Calculated properties

Q: What does HSE06 on r²SCAN geometries give for an O atom (bonded to 1 In, 1 Ga and 1 Zn; 3.28 Å from the defect) at an O vacancy holding two H (charge +2; as one H on metal and a hydroxyl; the missing O was bonded to 3 In and 1 Ga; nearest metals Ga at 1.9 Å, In at 2.3 Å, In at 2.4 Å, In at 2.6 Å and In at 3.5 Å) in amorphous InGaZnO4 of low density (5.53 g/cm³) (remark: such values missed their lab check; a learned potential made the glass; includes a lasting rearrangement of the glass)?
A: The ¹⁷O NMR quadrupolar coupling parameter C_Q is 4.28 MHz.